compound; symmetry; system; functional; remark; result
rutile TiO2; P42/mnm; Al on Ti's site, charge -1, atom: Ti with 6 O at 1.92 to 2.06 Å, 3.5 Å from the defect; PBEsol ΔSCF on r2SCAN geometries; such values missed their lab check, which had only other elements; Ti 2p BE shift vs. pristine crystal -0.01 eV
TiN(001)/amorphous HfO2/TiN(001) with an excess of 5.2 O atoms nm⁻²; -; "Ti atom (bonded to 1 O at 2.00 Å and 5 N at 2.07 to 2.21 Å; 2.5 Å from the defect's centre; in the electrode's outer plane) at interstitial H (2.4 Å into the amorphous HfO2 from the electrode's outer plane) in a stack"; PBEsol ΔSCF on r2SCAN geometries; "atoms' shifts narrowly missed their lab check; one small model of the interface; the stack has a lower, rebuilt form"; "Ti 2p BE shift vs. the same atom without the defect 0.00 eV; initial-state Ti 2p binding energy shift relative to the same atom in the defect-free structure 0.52 eV; final-state relaxation contribution to the Ti 2p BE shift vs. the same atom with no defect -0.52 eV"